Calculated properties

[DFT-r2SCAN] ordered Mg0.5Cd0.5S in P-4m2, Cu substituting for Mg, 1 in 8: substitution energy = 3.47 eV
[PET-MAD-S 1.6 (machine-learned potential)] Ta7Nb5 in Cmmm, Mo substituting for Nb (site 3 of 3), 1 in 10: substitution energy = -0.28 eV
[r2SCAN+SOC] VGa2Al8 in P-1, Tl substituting for Ga, 1 in 6 (remark: doubtful: it includes the strain energy of another functional's geometry): substitution energy = 1.33 eV
[SevenNet-l3i5 (machine-learned potential)] Au7AgIn6Sn2 in Pmm2, Zn substituting for Sn (next to 2 Ag and 5 Au), 1 in 4: substitution energy = -0.11 eV
[DFT-r2SCAN] MgCdZn2S4 in I-42m, Cu substituting for Zn, 1 in 8: substitution energy = 2.06 eV
[DFT-HSE06] Ti2Nb4N3 in Cm, W substituting for Nb (site 3 of 3), 1 in 12 (remark: doubtful: it includes the strain energy of another functional's geometry): substitution energy = 1.06 eV
[DFT-r2SCAN] CoPt4 in C2/m, Ag substituting for Pt, 1 in 24: substitution energy = 0.44 eV
[BLYP] FeAl3Si2 in Pbcn, Zn substituting for Si, 1 in 8 (remark: doubtful: it includes the strain energy of another functional's geometry): substitution energy = 0.06 eV
[DFT-HSE06] Ta2NbAl9 in I4/mmm, Pb substituting for Al (site 4 of 4), 1 in 36: substitution energy = 2.55 eV
[DFT-r2SCAN] W2Ru5Co in Amm2, Mo substituting for W (site 1 of 2), 1 in 8: substitution energy = 0.01 eV
[DFT-r2SCAN] Mo2AlC in R3m, Mn substituting for Mo (site 2 of 2), 1 in 14: substitution energy = 0.00 eV
[DFT-PBEsol] gold, substitutional Nb impurity, 1 in 27 (remark: doubtful): substitution energy = 0.41 eV
[r2SCAN+rVV10] ordered MoS0.5Se1.5 in Pmm2, Cr substituting for Mo (site 3 of 4), 1 in 8: substitution energy = 1.16 eV
[DFT-r2SCAN] Y5Sc4In4 in P-1, Hf substituting for Sc, 1 in 8: substitution energy = 0.47 eV
[DFT-PBEsol] BaPtGaSn2 in I4mm, Y substituting for Ba, 1 in 5: substitution energy = 0.62 eV
[DFT-HSE06] palladium silicide in P31m, Ga substituting for Si (site 2 of 2), 1 in 9: substitution energy = -0.02 eV
[vdW-DF2] Mg3IrGa3Ge2 in P31m, Sn substituting for Ge, 1 in 6 (remark: doubtful: it includes the strain energy of another functional's geometry): substitution energy = 0.28 eV
[r2SCAN+SOC] Ge3Si7C2 in Cm, B substituting for C (next to 2 Ge and 2 Si), 1 in 6 (remark: doubtful: it includes the strain energy of another functional's geometry): substitution energy = -0.52 eV
[DFT-PBEsol] LaNi4Si in Cmmm, Zr substituting for La, 1 in 6: substitution energy = -0.22 eV
[DFT-r2SCAN] Zr6B2CS3 in P-1, Cl substituting for S (site 1 of 2), 1 in 9: substitution energy = 0.94 eV
[DFT-HSE06] Pt7Cu in Fm-3m, Au substituting for Pt (next to 12 Pt), 1 in 28: substitution energy = 0.50 eV
[vdW-DF] Mg8LaZn4 in C2/m, Al substituting for Mg (12-fold site), 1 in 16 (remark: doubtful: it includes the strain energy of another functional's geometry): substitution energy = -0.12 eV
[WC] Ga4Al2N3P3 in P2, Si substituting for Al (site 1 of 2), 1 in 8 (remark: doubtful: it includes the strain energy of another functional's geometry): substitution energy = 0.70 eV
[MACE-MPA-0 (machine-learned potential)] Pd2Ge in P31m, As substituting for Pd (11-fold site), 1 in 18: substitution energy = 1.67 eV
[DFT-r2SCAN] chalcostibite copper antimony disulfide, W substituting for Cu, 1 in 8: substitution energy = 2.52 eV
[DFT-PBEsol] Au5Cu3 in Cmmm, Ni substituting for Au (site 1 of 3), 1 in 20: substitution energy = 0.14 eV
[MACE-MPA-0 (machine-learned potential)] ordered GeS0.25Se0.75 in Pm, Cl substituting for S (site 1 of 2), 1 in 4 (remark: doubtful: it includes the strain energy of another functional's geometry): substitution energy = -0.07 eV
[r2SCAN+D3(BJ)-ATM+SOC] ordered Hg0.75Zn0.25S0.5Se0.5 in Cmm2, Au substituting for Zn, 1 in 4 (remark: doubtful: it includes the strain energy of another functional's geometry): substitution energy = 2.40 eV
[DFT-r2SCAN] Zr5TaGe4 in P4/m, Sb substituting for Ge, 1 in 12: substitution energy = 0.65 eV
[DFT-r2SCAN] Sc2CrPt9 in P4/mmm, Mn substituting for Sc, 1 in 4: substitution energy = 2.46 eV
[DFT-r2SCAN] Ga5Al3N7P in P3m1, In substituting for Ga (site 3 of 5), 1 in 15: substitution energy = 1.27 eV
[DFT-HSE06] Pd9Au2Zn in P4/mmm, Cu substituting for Pd (site 1 of 4), 1 in 18 (remark: doubtful: it includes the strain energy of another functional's geometry): substitution energy = -0.21 eV